Computed values

Q: What does r2SCAN give for B substituting for C complexed with vanadium substituting for Si in 4H-SiC?
A: The trap level E<sub>t</sub> − E<sub>v</sub> (0/1-) is 1.91 eV and the trap level E<sub>t</sub> − E<sub>v</sub> (1-/2-) is 2.61 eV.

Q: What does r2SCAN give for the layered antiperovskite Na<sub>4</sub>OI<sub>2</sub>(210) surface (Na<sub>4</sub>OI<sub>2</sub>-terminated, with Na<sub>4</sub>OI<sub>2</sub> beneath, from the bulk band edges)?
A: The electron affinity (EA) is 1.34 eV.